Computed values

InAs/AlₓGa₁₋ₓSb (x = 0.0625) heterojunction on GaSb(001)
functional: HSE06 + spin-orbit coupling
electron barrier from the first layer into the second: 0.914 eV
hole barrier from the first layer into the second: -0.537 eV
theoretical first layer's gap: 0.263 eV
theoretical second layer's gap: 0.640 eV

GaN/In0.125Al0.625Ga0.25N on Al0.25Ga0.75N(0001)
functional: HSE06 + spin-orbit coupling
electron barrier from the first layer into the second: 0.317 eV
theoretical first layer's gap: 3.259 eV
theoretical second layer's gap: 3.838 eV

InAs/In₀.₆₂₅Ga₀.₃₇₅As₀.₃₇₅Sb₀.₆₂₅ heterojunction on InAs₀.₈₁₂₅Sb₀.₁₈₇₅(001)
functional: HSE06 + spin-orbit coupling
electron barrier from the first layer into the second: 0.385 eV
hole barrier from the first layer into the second: -0.374 eV
theoretical first layer's gap: 0.169 eV
theoretical second layer's gap: 0.180 eV

GaAs₁₋ₓSbₓ (x = 0.125)/AlAs₁₋ₓSbₓ (x = 0.0625) heterojunction on InP(001)
functional: HSE06 + spin-orbit coupling
electron barrier from the first layer into the second: 0.403 eV
hole barrier from the first layer into the second: 0.587 eV
theoretical first layer's gap: 0.569 eV
theoretical second layer's gap: 1.559 eV

HgₓCd₁₋ₓS (x = 0.25)/Zn₀.₀₆₂₅Cd₀.₉₃₇₅S₀.₇₅Se₀.₂₅ heterojunction on InP(110)
functional: HSE06 + spin-orbit coupling
electron barrier from the first layer into the second: 0.324 eV
hole barrier from the first layer into the second: -0.026 eV
theoretical first layer's gap: 1.600 eV
theoretical second layer's gap: 1.898 eV

β-(AlₓGa₁₋ₓ)₂O₃ (x = 0.625)/β-Al₀.₂₅In₀.₂₅Ga₁.₅O₃ heterojunction on β-Ga₂O₃(010)
functional: a dielectric-dependent hybrid + spin-orbit coupling
electron barrier from the first layer into the second: -1.297 eV
theoretical first layer's gap: 6.367 eV
theoretical second layer's gap: 5.016 eV

GaAs/In₀.₅₆₂₅Al₀.₃₁₂₅Ga₀.₁₂₅P heterojunction on GaAs(001)
functional: HSE06 + spin-orbit coupling
electron barrier from the first layer into the second: 0.313 eV
hole barrier from the first layer into the second: 0.598 eV
theoretical first layer's gap: 1.304 eV
theoretical second layer's gap: 2.215 eV

In0.6875Al0.3125As0.625P0.375/InP on InP(001)
functional: HSE06 + spin-orbit coupling
electron barrier from the first layer into the second: -0.128 eV
hole barrier from the first layer into the second: 0.155 eV
theoretical first layer's gap: 1.358 eV
theoretical second layer's gap: 1.384 eV

AlAs/In0.1875Al0.8125As0.625P0.375 on AlAs(110)
functional: HSE06 + spin-orbit coupling
electron barrier from the first layer into the second: 0.008 eV
hole barrier from the first layer into the second: 0.021 eV
theoretical first layer's gap: 1.992 eV
theoretical second layer's gap: 2.021 eV

GaP/In0.125Al0.875P on GaP(001)
functional: HSE06 + spin-orbit coupling
electron barrier from the first layer into the second: -0.538 eV
hole barrier from the first layer into the second: 0.414 eV
theoretical first layer's gap: 2.218 eV
theoretical second layer's gap: 2.093 eV

InAs₁₋ₓPₓ (x = 0.6875)/In₀.₈₁₂₅Al₀.₁₈₇₅As₀.₆₂₅P₀.₃₇₅ heterojunction on InP(001)
functional: HSE06 + spin-orbit coupling
electron barrier from the first layer into the second: 0.116 eV
hole barrier from the first layer into the second: -0.028 eV
theoretical first layer's gap: 1.020 eV
theoretical second layer's gap: 1.108 eV

GaP/In0.0625Al0.9375As0.5625P0.4375 on GaP(001)
functional: HSE06 + spin-orbit coupling
electron barrier from the first layer into the second: -0.524 eV
hole barrier from the first layer into the second: 0.073 eV
theoretical first layer's gap: 2.218 eV
theoretical second layer's gap: 1.767 eV